Calculated properties

r2SCAN+rVV10 predicts that the etch step (*Ge)2(*GeH)Ge• + COF2(g) → (*Ge)2(*GeH)GeF + COF(g) (the dangling bond taking F from COF2) on (100) germanium with a 2×1 dimer reconstruction and every dimer atom singly H-terminated (cell area 1.28 nm²) (remark: not checked against measurements) has an adsorption energy E_ads before reaction (negative = exothermic) of -0.24 eV, an overall reaction energy (isolated reactants to isolated products) of 0.45 eV, an energy of reaction from infinitely separated reactants to surface-bound products prior to desorption of 0.13 eV and a desorption energy of the gas-phase product of 0.32 eV. HSE06-D3(BJ)//r2SCAN+rVV10 gives the etch step (*O)SiF2(CH3) + H2O(g) → *OH + SiF2(CH3)(OH)(g) (H2O breaking the last Si-O back bond) on OH-terminated SiO2(101) (α-cristobalite, single silanols, 4.9 OH nm⁻²) (cell area 1.63 nm²) (remark: not checked against measurements) an adsorption energy E_ads before reaction (negative = exothermic) of -0.65 eV, an overall reaction energy (isolated reactants to isolated products) of 0.41 eV, an energy of reaction from infinitely separated reactants to surface-bound products prior to desorption of -0.31 eV and a desorption energy of the gas-phase product of 0.72 eV. rev-vdW-DF2//r2SCAN+rVV10 gives the reaction O-H* + SnBr4 → O-SnBr3* + HBr (first ligand exchange) on hydroxylated rutile SnO2(110) at terminal and bridging OH coverages of 4.7 and 4.7 per nm² (1.29 nm² supercell) (remark: not checked against measurements; sensitive to the slab's thickness) an E_ads before reaction (negative = bound) of -0.42 eV, a reaction energy ΔE, separated reactants → separated products of 0.37 eV, an E_rxn with the gaseous product still adsorbed, relative to the separated reactants of 0.12 eV and a desorption energy of the gaseous product of 0.25 eV. ωB97M-V//r2SCAN+rVV10 predicts that the ligand transfer F* + TiCl4 → Cl* + TiFCl3, which hands Cl to the added Zr atom (originally bonded to 6 F; already with 2 Cl in place of as many F) on β-ZrF4(100) with one added ZrF4 unit (1.54 nm² supercell) (remark: not checked against measurements) has an E_ads before reaction (negative = bound) of -0.96 eV and an energy change from the separated reactants to the products as adsorbed, desorption not included of -0.31 eV. rev-vdW-DF2//r2SCAN+rVV10 gives the etch step (*GeH)(*Si)2Si(OH) + HBr(g) → (*GeH)(*Si)SiBr(OH) + *SiH (HBr breaking the Si-Si back bond) on Si0.5Ge0.5(100), with OH on each dimer's Si and H on its Ge, on alternate sides of the row (at a site where one Si atom starts bonded to O at 1.66, Si at 2.35, Si at 2.37, Ge at 2.47 Å, 1.22 nm² cell) (remark: not checked against measurements; one random arrangement of the alloy) an E_ads before reaction (negative = bound) of -0.42 eV and an energy of reaction at the most stable site found, referenced to the separated reactants of -0.62 eV. ωB97M-V//r2SCAN+rVV10 gives the reaction O-Ta(NtBu)(NEt2)2* + H2O → O-Ta(NtBu)(NEt2)(OH)* + HNEt2 (co-reactant's ligand exchange; following O-H* + Ta(NtBu)(NEt2)3 → O-Ta(NtBu)(NEt2)2* + HNEt2; the grafted Ta is bonded to two O of the surface) on hydroxylated m-HfO2(-111) with 2.3 terminal and 2.3 bridging OH groups per nm² (1.31 nm² supercell) (remark: not checked against measurements) an E_ads before reaction (negative = bound) of -1.26 eV, a reaction energy ΔE, separated reactants → separated products of -0.71 eV, a reaction energy for the lowest-energy site found, between separated reactants and separated products of -0.90 eV, an E_rxn with the gaseous product still adsorbed, relative to the separated reactants of -1.15 eV and a desorption energy of the gaseous product of 0.45 eV. r2SCAN+rVV10 predicts that the reaction Ge2H6(g) → GeH3* + GeH3* (dissociative adsorption; the two halves go to facing atoms of two dimer rows) at whichever two nearby dimer atoms give the lowest path (bare Si and bare Si) on clean strained-Si (001) surface (2×1, +1.5% in-plane strain) (2.44 nm² supercell) (remark: not checked against measurements) has an E_ads before reaction (negative = bound) of -0.72 eV. r2SCAN+rVV10 gives the ligand transfer F* + BF2Cl → Cl* + BF3, which hands Cl to a top Zn atom (originally bonded to 4 F and 1 O) on fluorinated wurtzite ZnO(10-10), with 11.9 F per nm² (1.34 nm² cell) (remark: not checked against measurements; the surface is metastable, as it has a lower form) an E_ads before reaction (negative = bound) of -1.11 eV, an overall reaction energy, separated reactants to separated products of -1.18 eV, an energy change from the separated reactants to the products as adsorbed, desorption not included of -2.17 eV and a product desorption energy of 0.99 eV. RPBE//r2SCAN+rVV10 gives the reaction NH2* + H2O → OH* + NH3 (surface group's replacement) on amorphous Si2N2O with 1.7 NH2, 3.4 OH and 3.4 NH per nm² (1.18 nm² cell) (remark: not checked against measurements; one patch of a glass that a learned potential made) an adsorption energy E_ads of the reactant (negative = exothermic) of -0.28 eV and a net energy change from isolated reactants to isolated products at the most favorable site examined of -0.48 eV. rev-vdW-DF2//r2SCAN+rVV10 predicts that the reaction In(CH3)3(g) → In(CH3)2* + CH3* (dissociative adsorption; In(CH3)2 goes to the As atom and CH3 to the In atom) at a threefold atom at the trench's edge and the dimer atom that it bears (bare In and bare As) on clean InAs(001)-β2(2×4) (2.96 nm² cell) (remark: not checked against measurements) has an E_ads before reaction (negative = bound) of -0.64 eV and a reaction energy from separated reactants to product of -1.03 eV. ωB97M-V//r2SCAN+rVV10 gives the etch step H(g) → H (on its neighbour C), with the surface's C-C parted (the first reaction of H• near the C-C back bond of (*C)2(*CF)CF) on C(100)-(2×1):F diamond, singly F-terminated dimer atoms (1.01 nm² supercell) (remark: not checked against measurements) an E_ads before reaction (negative = bound) of 0.01 eV and a reaction energy relative to the separated reactants of 0.72 eV. rev-vdW-DF2//r2SCAN+rVV10 gives the ligand transfer O* + SiF4 → O-SiF3* + F*, which hands F to a top Ti atom (originally bonded to 5 O) on TiO2 (rutile, P4₂/mnm, clean (110) surface) (1.15 nm² supercell) (remark: not checked against measurements; sensitive to the slab's thickness) an E_ads before reaction (negative = bound) of -0.48 eV and a reaction energy relative to the separated reactants of -1.32 eV. RPBE//r2SCAN+rVV10 gives the reaction Sb(CH3)3(g) → Sb(CH3)2* + CH3* (dissociative adsorption) at two atoms of one trimer (bare As and bare As) on (2×2) reconstruction of clean GaAs(111)B (1.66 nm² supercell) (remark: not checked against measurements) an E_ads before reaction (negative = bound) of 0.27 eV and a reaction energy for the lowest-energy site found, from separated reactants to product of 0.41 eV. r2SCAN+rVV10 predicts that the etch step (*N)2SiF2 + H(g) → (*N)SiF2• + *NH (H• breaking the Si-N back bond, from the N side; once the site has reacted with 1 HF) on amorphous Si3N4 with surface concentrations [F] = 4.3 nm⁻² and [NH] = 4.3 nm⁻² (initial bond lengths of one Si at the site: Si–F 1.58, 1.58 Å and Si–N 1.72, 1.74 Å, 1.74 Å bond cleaved, 1.16 nm² cell) (remark: not checked against measurements; one patch of a glass that a learned potential made; one site of one small amorphous model; the surface is metastable, as it has a lower form) has an adsorption energy E_ads before reaction (negative = exothermic) of -0.12 eV and an energy of reaction from isolated reactants to product at the most favorable site sampled of -0.47 eV. RPBE//r2SCAN+rVV10 predicts that the reaction SiH2Cl2 → SiH2Cl* + Cl* (dissociative adsorption) on bare monoclinic ZrO2(-111) (1.33 nm² cell) (remark: not checked against measurements) has an adsorption energy E_ads of the reactant (negative = exothermic) of -0.01 eV, a reaction energy ΔE (separated reactants → product) of -0.73 eV and a reaction energy referenced to the separated reactants, for the most favourable site found of -0.95 eV. r2SCAN+rVV10 gives the reaction H2 → H* + H* (dissociative adsorption) on bare Au(111) (1.16 nm² cell) (remark: not checked against measurements) an E_ads before reaction (negative = bound) of -0.05 eV and a reaction energy from separated reactants to product of 0.15 eV. HSE06-D3(BJ)//r2SCAN+rVV10 predicts that the ligand transfer F* + AlCl(CH3)2 → Cl* + AlF(CH3)2, which hands Cl to a top Al atom (originally bonded to 5 F) on α-AlF3(01-12) at its fivefold site (1.92 nm² cell) (remark: not checked against measurements) has an E_ads before reaction (negative = bound) of -2.15 eV. RPBE//r2SCAN+rVV10 predicts that the ligand transfer F* + SiCl(CH3)3 → Cl* + SiF(CH3)3, which hands Cl to a top Al atom (originally bonded to 2 O and 2 F) on amorphous Al2O3 with 7.2 F per nm² (1.11 nm² cell) (remark: not checked against measurements; one patch of a glass that a learned potential made; the surface is metastable, as it has a lower form) has an E_ads before reaction (negative = bound) of -0.18 eV, an overall reaction energy, separated reactants to separated products of -0.05 eV, an energy change from the separated reactants to the products as adsorbed, desorption not included of 0.26 eV and a product desorption energy of -0.31 eV. HSE06-D3(BJ)//r2SCAN+rVV10 gives the reaction O-Sn(NMe2)3* + H2O → O-Sn(NMe2)2(OH)* + HNMe2 (co-reactant's ligand exchange; following O-H* + Sn(NMe2)4 → O-Sn(NMe2)3* + HNMe2; the grafted Sn is bonded to one O and one OH of the surface) on hydroxylated β-Ga2O3 substrate, (010) face, OH site density 5.8 nm^-2 (terminal) and 5.8 nm^-2 (bridging) (1.37 nm² supercell) (remark: not checked against measurements; the reference surface relaxed to a lower form) an E_ads before reaction (negative = bound) of -0.77 eV, a reaction energy ΔE, separated reactants → separated products of -0.20 eV, a reaction energy for the lowest-energy site found, between separated reactants and separated products of -0.53 eV and an E_rxn with the gaseous product still adsorbed, relative to the separated reactants of 0.00 eV. RPBE//r2SCAN+rVV10 predicts that the ligand transfer F* + Hacac → acac* + HF, which hands acac to a top Ga atom (originally bonded to 3 N and 3 F) on GaN (0001) slab carrying 0.75 F per top Ga (1.40 nm² supercell) (remark: not checked against measurements; the polar slab has an unscreened field) has an E_ads before reaction (negative = bound) of -1.22 eV. HSE06-D3(BJ)//r2SCAN+rVV10 gives the ligand transfer Cl* + Hdmae → dmae* + HCl (dmae = 2-dimethylaminoethoxide), which hands dmae to a top Cu atom (originally bonded to 3 Cl) on CuCl(110) facet (1.60 nm² supercell) (remark: not checked against measurements; other bonds change too; the whole slab distorted, so it may not be the real surface) an E_ads before reaction (negative = bound) of -1.05 eV. rev-vdW-DF2//r2SCAN+rVV10 predicts that the reaction O-Sn(tBu)(NMe2)2* + H2O → O-Sn(tBu)(NMe2)(OH)* + HNMe2 (co-reactant's ligand exchange; following O-H* + Sn(tBu)(NMe2)3 → O-Sn(tBu)(NMe2)2* + HNMe2; the grafted Sn is bonded to one O of the surface) on hydroxylated In2O3 (bixbyite) (111), 3.4 bridging OH/nm^2 (1.78 nm² supercell) (remark: not checked against measurements) has an E_ads before reaction (negative = bound) of -0.73 eV, a reaction energy ΔE, separated reactants → separated products of -0.02 eV, a reaction energy for the lowest-energy site found, between separated reactants and separated products of -0.22 eV, an E_rxn with the gaseous product still adsorbed, relative to the separated reactants of -0.27 eV and a desorption energy of the gaseous product of 0.24 eV. ωB97M-V//r2SCAN+rVV10 predicts that the ligand transfer F* + SiBr4 → Br* + SiFBr3, which hands Br to a top Sc atom (originally bonded to 5 F) on ScF3(100), fivefold site (1.62 nm² supercell) (remark: not checked against measurements) has an E_ads before reaction (negative = bound) of -0.76 eV, an overall reaction energy, separated reactants to separated products of -0.62 eV, an energy change from the separated reactants to the products as adsorbed, desorption not included of -1.02 eV and a product desorption energy of 0.40 eV. r2SCAN+rVV10 predicts that the reaction O-H* + TaCl5 → O-TaCl4* + HCl (first ligand exchange) on hydroxylated hexagonal La2O3(0001) with a surface OH concentration of 10.0 × 10¹⁴ cm⁻² (1.20 nm² supercell) (remark: not checked against measurements; other bonds change too) has an E_ads before reaction (negative = bound) of -4.10 eV.